| formula | symmetry | system | method | remark | result |
|---|---|---|---|---|---|
| Cu1 Rh9 Ti2 | P4/mmm | neutral rhodium vacancy (VRh) (site 1 of 4), 48-atom cell, from the pure elements | SG4 | doubtful: it includes the strain energy of another functional's geometry | energy of formation 2.34 eV |
| (110) Hf2 In1 Zn1 surface | P4/mmm | 8.5 Å film | HISS | - | mean density of states in a window of roughly ±0.2 eV centred on E$_F$ 0.820 states/eV per atom |
| Cd2 Mg1 S7 Zn4 | Cm | - | hybrid DFT (HSE06) | - | calculated widest gap in the density of states around E$_F$ 2.931 eV; calculated HOMO-LUMO energy gap ΔE$_{HL}$ 2.931 eV |
| B3 Co1 Fe1 Ni1 | Pm | neutral cobalt vacancy (VCo) (site 1 of 2), 48-atom cell, from the pure elements | DFT (r2SCAN) | doubtful | energy of formation 1.41 eV |
| (100) Mo10 W1 surface | C2/m | 4.8 Å film | r²SCAN+SOC | - | work function 4.18 eV |
| Bi2 Ca1 S4 | - | neutral bismuth vacancy (VBi) in a sheet, 28-atom cell, from the pure elements | hybrid DFT (HSE06) | doubtful: a reported test of magnetic order or of stability may not show what is said of it | energy of formation 2.63 eV |
| Rh2 Sr1 Zn2 | Fmmm | - | DFT (r2SCAN) | - | mean density of states in a window of roughly ±0.4 eV centred on E$_F$ 0.533 states/eV per atom |
| Bi1 Cd4 Na4 P2 Sb1 | Pm | - | DFT-PBEsol | - | shear sound speed (polycrystalline) 1.838 km/s; Debye characteristic temperature from elastic data 210.2 K |
| As1 In3 S3 | P1 | tin-on-arsenic substitution (SnAs), 1 in 4 | RS-DDH | doubtful: a missing or small moment may come from starting with too little spin, or none | calculated widest gap in the density of states around E$_F$ 0.620 eV; calculated HOMO-LUMO energy gap ΔE$_{HL}$ 0.000 eV; net μ$_{spin}$ per cell 0.000 μB; largest single-site spin moment (m$_{max}$) 0.000 μB |
| Ga8 Sn1 | I4/mmm | - | WC | - | mean density of states in a window of roughly ±0.2 eV centred on E$_F$ 0.385 states/eV per atom |
| MgLa2IrO6 | P21/c | (010) surface, 11.2 Å film | DFT (r2SCAN) | - | ionization potential (IP) 4.50 eV |
| YScAsTe | R3m | - | DFT-PBEsol | - | second-order elastic constant C$_{13}$ 51.15 GPa; second-order elastic constant C$_{33}$ 144.4 GPa; second-order elastic constant C$_{44}$ 63.31 GPa; Voigt-Reuss-Hill Poisson ratio ν$_{VRH}$ 0.237; v$_L$ (polycrystal) 4.958 km/s; shear sound speed (polycrystalline) 2.909 km/s |
| CaTiO$_3$ (calcium titanate) | Imma | nitrogen-on-oxygen substitution (NO) (4-fold site), 1 in 24 | DFT-PBEsol | - | net μ$_{spin}$ per cell 1 μB; largest single-site spin moment (m$_{max}$) 0.551 μB |
| Fe4PdNi7 | Cmmm | - | DFT (r2SCAN) | - | calculated energy band gap 0.00 eV |
| Al3 N6 Sc2 Y1 | P$\bar{3}$m1 | carbon-on-nitrogen substitution (CN) (next to 6 Al), 1 in 24 | hybrid DFT (HSE06) | doubtful: it includes the strain energy of another functional's geometry | ΔE$_{sub}$ 3.87 eV |
| Fe1 La1 Si3 | I4mm | neutral iron vacancy (VFe), 25-atom cell, from the pure elements | DFT (r2SCAN) | - | energy of formation 1.36 eV |
| (100) As1 Ga3 N1 Sb1 surface | Imm2 | 5.6 Å film | r²SCAN+SOC | - | ionization potential (IP) 4.68 eV |
| Fe6Co4PtNi | P4mm | - | DFT (LDA) | - | mean density of states in a window of roughly ±0.4 eV centred on E$_F$ 1.104 states/eV per atom; degree of spin polarisation around E$_F$ -65.91 %; largest single-site spin moment (m$_{max}$) 2.834 μB |
| Cd1 Cr1 I1 O6 | P312 | - | DFT (r2SCAN) | not the ground state | total magnetic moment per atom 0.33 μ_B/atom |
| AlSe | R-3m | - | HSE06+D3(BJ) | - | Voigt–Reuss–Hill shear modulus 21.59 GPa; E$_{VRH}$ 54.05 GPa; Voigt-Reuss-Hill Poisson ratio ν$_{VRH}$ 0.252 |
| kotulskite (palladium monotelluride) | P6$_3$/mmc | phosphorus-on-palladium substitution (PPd), 1 in 16 | hybrid DFT (HSE06) | - | mean density of states in a window of roughly ±0.4 eV centred on E$_F$ 0.433 states/eV per atom |
| L12 TiCo3 | Pm-3m | (311) surface, 5.3 Å film | MEAM (force field) | - | surface energy per unit area 2.68 J m⁻² |
| Al3 Cu1 La3 Si2 | P31m | neutral native copper interstitial ($\mathrm{Cu_{i}}$), 27-atom cell, from the pure elements | vdW-DF-cx | doubtful: it includes the strain energy of another functional's geometry | energy of formation 1.68 eV |
| (010) C1 F1 Sr1 surface | C2/m | 8.1 Å film | HSEsol | - | calculated minimum direct band gap 4.604 eV |